elementary step CO_ads → C_ads + O_ads at the Si-terminated CoSi2(111) surface by rev-vdW-DF2 (remark: the surface itself rearranges; a much lower path may exist) -> carbon-oxygen distance in the activated complex (bond being broken) 1.89 Å, TS imaginary mode frequency with a frozen slab (absolute value) 355 cm-1, net QTAIM charge on the adsorbate in the transition state -2.63 e, ZPE correction to the forward barrier -0.05 eV
gaseous niobium pentafluoride (NbF5), Nb atom (bonded to 5 F), free molecule by r²SCAN ΔSCF on r²SCAN+rVV10 geometries (remark: its lab check passed, but lacked some of these elements; less sure for a transition metal in a compound) -> Nb 3d5/2 XPS peak shift in binding energy, referenced to Nb with 5 bonded Cl neighbours in NbCl5 vapour 2.40 eV, ΔBE_initial(Nb 3d5/2) vs. Nb bonded to 5 Cl in NbCl5(g) 0.72 eV, final-state effect on the Nb 3d5/2 core-electron binding energy shift from Nb bonded to 5 Cl in gaseous NbCl5 1.68 eV
elementary step MoOCl2* + * → MoCl2* + O* on Mo(110) by RPBE//rev-vdW-DF2 (remark: the saddle has no imaginary mode on a rigid slab) -> intrinsic activation energy of the surface step, from the adsorbed reactant 0.04 eV
bare, unpassivated (-111) surface of the monoclinic polymorph of HfO2, C atom (bonded to 2 H, N and C, and to Hf of the surface) of intact adsorbed Hf(NEtMe)4, θ = 0.76 nm⁻² by HSE06 ΔSCF on r²SCAN+rVV10 geometries (remark: not checked against measurements) -> C 1s core-level shift with respect to C bound to 2 H, N and C in gaseous TEMAH 0.10 eV